PBEsol predicts that the MnNi2Ge2 (001) surface (Cmcm) (film 9.9 angstroms in thickness) has a net spin moment of 0.65 Bohr magnetons per atom.

PBE predicts that SrCaSTe (R3m) has a volume of 30.1 A^3/atom.

PBE+D3 predicts that the (100) surface of KAgSb2S4 (C2) (13.6 Å film) has an ionization potential of 4.86 eV.

PBE predicts that Hf2ZrSnO8 (I-42m) has a reciprocal of the direction-averaged inverse hole effective mass of 1.587 m0 and a highest zone-center phonon frequency of the computed cell of 689.3 cm^-1.

PBEsol gives the (110) surface of MnFePdNi (Pmm2) (4.3 Å film) an electronic DOS in a window of about ±0.2 eV centered on the Fermi energy of 0.920 states/eV per atom, a spin polarization near the Fermi level of -55.57 % and a maximum site-projected spin moment of 3.673 μB.

PBEsol gives Ta_Hf (site 3 of 5) in Hf5VC2N4 (Cm) (sublattice concentration 1/15) an a of 10.51 Å, a b of 3.179 Å, a lattice parameter c of 8.912 Å, an average distance from the dopant site to its 6 nearest neighbors of 2.215 Å and a ΔV/V (per-atom volumes) of -0.368 %.

PBEsol gives Si substituting for B in Li3BN2 (P42/mnm) (1 in 4) a substitution energy of 2.79 eV.

PBE+D3(BJ) gives SnMoS4 (Pmmn) an a of 3.344 Å, a b of 11.52 Å, a lattice parameter c of 6.216 Å, a D_calc of 4.756 g/cm³, an average nearest-neighbor distance of 2.446 Å and an average interlayer spacing of 5.760 Å.